{"formula": "P-doped 2H-MoSe2 (P63/mmc, 6.25% of Se sites substituted, 2.0×10²¹ cm⁻³)", "case": "non-SOC calculation, bulk layered phase, ordered array of charge-neutral dopants, undoped lattice constants from r2SCAN+rVV10", "xc": "LAK on r2SCAN+rVV10 geometries", "remark": "the same calculation in HSE06 missed its lab check", "calculated doping-induced band gap change between the host-like band edges [eV]": -0.317}
{"formula": "InP (F-43m) with 6.25% of the In atoms replaced by Si (1.2×10²¹ cm⁻³)", "case": "periodically repeated neutral impurity, at the pure host's r2SCAN+rVV10 lattice constants, SOC not included", "xc": "TASK on r2SCAN geometries", "remark": "the same calculation in HSE06 missed its lab check", "calculated doping-induced band gap change between the host-like band edges [eV]": -0.117}
{"formula": "3C-SiC crystal (F-43m) with 1.8×10²¹ nitrogen atoms per cubic centimeter incorporated on 3.7% of its carbon sites", "case": "periodically repeated neutral dopants, lattice constants fixed at the undoped r2SCAN values, no SOC", "xc": "HSE06 on r2SCAN geometries", "remark": "this method missed its lab check", "calculated doping-induced band gap change between the host-like band edges [eV]": -0.059}
{"formula": "bulk InP (F-43m) in which 3.12% of the phosphorus sites are occupied by germanium (impurity density 6.1×10²⁰ cm⁻³)", "case": "periodically repeated neutral impurity, at the pure host's r2SCAN+rVV10 lattice constants, SOC not included", "xc": "TASK on r2SCAN geometries", "remark": "the same calculation in HSE06 missed its lab check", "calculated doping-induced band gap change between the host-like band edges [eV]": -0.129}
{"formula": "ZnO (hexagonal, P63mc) with 6.25% Cd occupancy on the Zn site (2.6×10²¹ cm⁻³)", "case": "periodically repeated neutral dopants, lattice constants fixed at the undoped r2SCAN values, no SOC", "xc": "LAK on r2SCAN geometries", "remark": "the same calculation in HSE06 missed its lab check", "calculated doping-induced band gap change between the host-like band edges [eV]": -0.118}
{"formula": "3C-SiC crystal (F-43m) with 1.5×10²¹ phosphorus atoms per cubic centimeter incorporated on 3.12% of its carbon sites", "case": "periodically repeated neutral dopants, lattice constants fixed at the undoped r2SCAN values, no SOC", "xc": "LAK on r2SCAN geometries", "remark": "the same calculation in HSE06 missed its lab check", "calculated doping-induced band gap change between the host-like band edges [eV]": -0.148}
{"formula": "bulk InP (F-43m) in which 3.12% of the phosphorus sites are occupied by silicon (impurity density 6.1×10²⁰ cm⁻³)", "case": "periodically repeated neutral impurity, at the pure host's r2SCAN+rVV10 lattice constants, SOC not included", "xc": "HSE06 on r2SCAN geometries", "remark": "this method missed its lab check", "calculated doping-induced band gap change between the host-like band edges [eV]": -0.084}
{"formula": "Te-doped GaN (P63mc, 2.08% of N sites substituted, 9.2×10²⁰ cm⁻³)", "case": "periodically repeated neutral dopants, lattice constants fixed at the undoped r2SCAN values, no SOC", "xc": "LAK on r2SCAN geometries", "remark": "the same calculation in HSE06 missed its lab check", "calculated doping-induced band gap change between the host-like band edges [eV]": -0.129}
{"formula": "β-Ga2O3 (C2/m) with Cl on 2.78% of the O sites (1.6×10²¹ cm⁻³)", "case": "periodic array of neutral dopants, site beside 3 Ga (1 of them tetrahedral), at the undoped r2SCAN lattice, site symmetry m, no spin-orbit coupling", "xc": "TASK on r2SCAN geometries", "remark": "the same calculation in HSE06 missed its lab check", "calculated doping-induced band gap change between the host-like band edges [eV]": -0.051}
{"formula": "InAs (F-43m) with Be on 3.7% of the In sites (6.6×10²⁰ cm⁻³)", "case": "periodic array of neutral dopants, at the undoped r2SCAN+rVV10 lattice, no spin-orbit coupling", "xc": "r2SCAN", "remark": "the same calculation in HSE06 missed its lab check", "calculated doping-induced band gap change between the host-like band edges [eV]": 0.048}
{"formula": "Ta-doped 2H-WS2 (P63/mmc) with 3.12% of W sites substituted (5.7×10²⁰ cm⁻³)", "case": "non-SOC calculation, bulk layered phase, ordered array of charge-neutral dopants, undoped lattice constants from r2SCAN+rVV10", "xc": "HSE06 on r2SCAN+rVV10 geometries", "remark": "this method missed its lab check", "calculated doping-induced band gap change between the host-like band edges [eV]": -0.088}
{"formula": "GaAs (F-43m) with Bi on 6.25% of the As sites (1.4×10²¹ cm⁻³)", "case": "periodic array of neutral dopants, at the undoped r2SCAN lattice, no spin-orbit coupling", "xc": "LAK on r2SCAN geometries", "remark": "the same calculation in HSE06 missed its lab check", "calculated doping-induced band gap change between the host-like band edges [eV]": -0.143}
{"formula": "β-Ga2O3 (C2/m) with Nb on 2.5% of the Ga sites (9.5×10²⁰ cm⁻³)", "case": "periodic array of neutral dopants, site beside 6 O, at the undoped r2SCAN lattice, site symmetry m, no spin-orbit coupling", "xc": "TASK on r2SCAN geometries", "remark": "the same calculation in HSE06 missed its lab check; its carriers are neither clearly free nor bound", "calculated doping-induced band gap change between the host-like band edges [eV]": 0.092}
{"formula": "Sb-doped ZnO (P63mc, 2.08% of Zn sites substituted, 8.8×10²⁰ cm⁻³)", "case": "ordered neutral dopants, r2SCAN lattice parameters of the pristine host, site symmetry 3m, spin-orbit coupling neglected", "xc": "r2SCAN", "remark": "the same calculation in HSE06 missed its lab check; another form is close in energy, and other methods may prefer it", "calculated doping-induced band gap change between the host-like band edges [eV]": 0.309}
{"formula": "bulk SiGe (F-43m) in which 3.12% of the germanium sites are occupied by phosphorus (impurity density 7.3×10²⁰ cm⁻³)", "case": "ordered-alloy model without spin-orbit coupling, periodic arrangement of neutral dopant atoms, undoped bulk r2SCAN cell dimensions", "xc": "LAK on r2SCAN geometries", "remark": "the same calculation in HSE06 missed its lab check", "calculated doping-induced band gap change between the host-like band edges [eV]": -0.014}
{"formula": "Zr-doped ZnO (P63mc, 1.39% of Zn sites substituted, 5.9×10²⁰ cm⁻³)", "case": "periodically repeated neutral dopants, lattice constants fixed at the undoped r2SCAN values, no SOC", "xc": "r2SCAN", "remark": "the same calculation in HSE06 missed its lab check", "calculated doping-induced band gap change between the host-like band edges [eV]": -0.016}
{"formula": "Si3Ge (space group P-4m2) in which Ga replaces 2.08% of the Si atoms (7.5×10²⁰ cm⁻³)", "case": "ordered alloy, periodic array of neutral dopants, site beside 2 Si and 2 Ge, at the undoped r2SCAN lattice, site symmetry mm2, no spin-orbit coupling", "xc": "HSE06 on r2SCAN geometries", "remark": "this method missed its lab check; another form is close in energy, and other methods may prefer it", "calculated doping-induced band gap change between the host-like band edges [eV]": -0.096}
{"formula": "InP (F-43m) with S on 3.12% of the P sites (6.1×10²⁰ cm⁻³)", "case": "periodic array of neutral dopants, at the undoped r2SCAN+rVV10 lattice, no spin-orbit coupling", "xc": "HSE06 on r2SCAN geometries", "remark": "this method missed its lab check", "calculated doping-induced band gap change between the host-like band edges [eV]": -0.077}
{"formula": "GaN (hexagonal, P63mc) with 2.78% Si occupancy on the Ga site (1.2×10²¹ cm⁻³)", "case": "periodically repeated neutral dopants, lattice constants fixed at the undoped r2SCAN values, no SOC", "xc": "TASK on r2SCAN geometries", "remark": "the same calculation in HSE06 missed its lab check", "calculated doping-induced band gap change between the host-like band edges [eV]": -0.036}
{"formula": "3C-SiC:Sn (F-43m, 0.926% of Si sites, [Sn] = 4.5×10²⁰ cm⁻³)", "case": "periodically repeated neutral dopants, lattice constants fixed at the undoped r2SCAN values, no SOC", "xc": "r2SCAN", "remark": "the same calculation in HSE06 missed its lab check", "calculated doping-induced band gap change between the host-like band edges [eV]": 0.001}
{"formula": "R3m-phase InGaZnO4 doped on the In site at Si/(Si + In) = 25 at.% (3.1×10²¹ Si atoms/cm³)", "case": "ordered uncharged dopants in a crystal with separate gallium and zinc layers, r2SCAN-optimized lattice of the undoped material, spin-orbit effects ignored", "xc": "LAK on r2SCAN geometries", "remark": "the same calculation in HSE06 missed its lab check", "calculated doping-induced band gap change between the host-like band edges [eV]": -0.296}
{"formula": "Ia-3 In2O3 containing 1.9×10²¹ Sn atoms/cm³ in place of 6.25% of the In atoms", "case": "charge-neutral periodic doping, site bonded to 6 oxygen atoms, cell fixed to the undoped r2SCAN lattice, dopant site symmetry -3, no spin-orbit interaction", "xc": "r2SCAN", "remark": "the same calculation in HSE06 missed its lab check; another form is close in energy, and other methods may prefer it", "calculated doping-induced band gap change between the host-like band edges [eV]": -0.081}
{"formula": "Si3Ge (space group P-4m2) in which Ga replaces 3.12% of the Ge atoms (3.8×10²⁰ cm⁻³)", "case": "ordered-alloy model without spin-orbit coupling, periodic arrangement of neutral dopant atoms, undoped bulk r2SCAN cell dimensions", "xc": "r2SCAN", "remark": "the same calculation in HSE06 missed its lab check", "calculated doping-induced band gap change between the host-like band edges [eV]": -0.036}
{"formula": "O-site-doped InGaZnO4 (R3m, H/(H + O) = 1.56 at.%, N_H = 7.7×10²⁰ cm⁻³)", "case": "crystal with Ga and Zn in separate layers, periodic array of neutral dopants, site beside 1 Ga and 3 Zn, at the undoped r2SCAN lattice, no spin-orbit coupling", "xc": "TASK on r2SCAN geometries", "remark": "the same calculation in HSE06 missed its lab check", "calculated doping-induced band gap change between the host-like band edges [eV]": 0.103}